A neutral zinc-site vacancy (site 3 of 3) in MgZn5O6 in R3 (supercell size: 24 atoms, reference: pure elements) was studied in PBE, where its defect formation energy equals 5.48 eV. Within PBE+D3(BJ), a neutral Ta vacancy (site 1 of 3) in Ta3NbS8 in Pmm2 (24-atom cell, from the pure elements) is found to have a defect formation energy of 5.85 eV. A neutral gallium-site vacancy (site 4 of 4) in Ga6SbBi5 in Pmm2 (supercell size: 24 atoms, reference: pure elements) was studied in LDA (remark: doubtful: it includes the strain energy of another functional's geometry), where its defect formation energy equals 1.24 eV. Within PET-OMat-S (machine-learned potential), neutral antimony on the ruthenium site in marcasite-type ruthenium diantimonide ((001) biaxial strain ε = +0.8%, 24-atom cell, Ru-rich limit) is found to have a defect formation energy of 2.85 eV. Within PBE+D3(BJ), a neutral native fluorine interstitial in potassium tetrafluoroaurate (KAuF4) in I4/mcm (supercell size: 24 atoms, reference: pure elements) (remark: doubtful: it includes the strain energy of another functional's geometry) is found to have a defect formation energy of 0.26 eV. A neutral platinum-site vacancy in FePtNi2 in Cmmm (supercell size: 32 atoms, reference: pure elements) was studied in PBEsol, where its defect formation energy equals 2.19 eV. A neutral B vacancy (next to 3 N) in InAlBN3 in Cm (36-atom cell, from the pure elements) was studied in PET-OMat-S (machine-learned potential), where its defect formation energy equals 5.34 eV. Within MACE-MPA-0 (machine-learned potential), a neutral Zr vacancy in HfZrN2 in P-6m2 (36-atom cell, from the pure elements) is found to have a defect formation energy of 3.40 eV. A neutral scandium-site vacancy in Sc2AlN3 in I4/mmm (supercell size: 30 atoms, reference: pure elements) was studied in PET-OMat-S (machine-learned potential), where its defect formation energy equals 8.76 eV. Within PBEsol, a neutral Te-on-Sb antisite (site 1 of 3) in a sheet of InSb3Te6 (20-atom cell, from the pure elements) is found to have a defect formation energy of 0.77 eV. A neutral iridium-site vacancy in Sr3Ir2O7 in Ccce (supercell size: 48 atoms, reference: pure elements) was studied in r2SCAN, where its defect formation energy equals 1.92 eV. Within PET-OMat-S+D3(BJ) (machine-learned potential), neutral calcium on the strontium site (site 2 of 2) in ordered Sr0.8Ca0.2Cl2 in Immm (supercell size: 30 atoms, reference: pure elements) is found to have a defect formation energy of 0.48 eV. A neutral sulfur-site vacancy in TlYS2 in R-3m (supercell size: 28 atoms, reference: pure elements) was studied in PET-MAD-S 1.6 (machine-learned potential), where its defect formation energy equals 4.68 eV. A neutral chromium-site vacancy in chromium(VI) oxide (CrO3) in Ama2 (O-rich environment, 32 atoms per supercell) was studied in r2SCAN (remark: doubtful: it includes the strain energy of another functional's geometry), where its defect formation energy equals 2.63 eV. A neutral Hf vacancy in HfSnTe4 in I-4 (under -1.2% of biaxial strain in the (001) plane, 30-atom cell, from the pure elements) was studied in PBE, where its defect formation energy equals 2.09 eV. Within SevenNet-0 (machine-learned potential), a neutral oxygen-site vacancy (next to 1 Ti and 2 Zr) in HfZr2TiO8 in C222 (supercell size: 36 atoms, reference: pure elements) is found to have a defect formation energy of 5.41 eV. Within PBE, a neutral nitrogen-site vacancy in zirconium mononitride (ZrN) in I4/mmm ((001) biaxial strain ε = +3%, 32-atom cell, Zr-rich limit) is found to have a defect formation energy of -0.40 eV. Within PBE, neutral gallium on the aluminum site (site 2 of 2) in InGaAl2N4 in P222_1 (supercell size: 32 atoms, reference: pure elements) is found to have a defect formation energy of 1.87 eV. Neutral gallium on the aluminum site (6-fold site) in GaAlO3 in Cm (supercell size: 30 atoms, reference: pure elements) was studied in PBE, where its defect formation energy equals 2.97 eV. Within PBEsol, neutral carbon at an interstitial site in delta-titanium dihydride in Fm-3m (Ti-rich environment, 48 atoms per supercell) is found to have a defect formation energy of 1.86 eV. Neutral zirconium on the hafnium site (site 2 of 2) in Hf2ZrTiSi8 in Pm (supercell size: 24 atoms, reference: pure elements) was studied in PET-OMat-S (machine-learned potential), where its defect formation energy equals -0.27 eV. Neutral gallium on the aluminum site (site 3 of 4) in GaAl2As3 in P3m1 (supercell size: 36 atoms, reference: pure elements) was studied in PET-OMat-S (machine-learned potential), where its defect formation energy equals 0.31 eV. A neutral oxygen-site vacancy (site 1 of 8) in Hf2TiVO8 in Pm (supercell size: 24 atoms, reference: pure elements) was studied in r2SCAN (remark: doubtful: it includes the strain energy of another functional's geometry), where its defect formation energy equals 5.93 eV. Neutral germanium on the silicon site (site 2 of 9) in ordered Ge0.1Si0.9 in Cm (Si-rich environment, 30 atoms per supercell) was studied in SCAN (remark: doubtful: it includes the strain energy of another functional's geometry), where its defect formation energy equals -0.01 eV.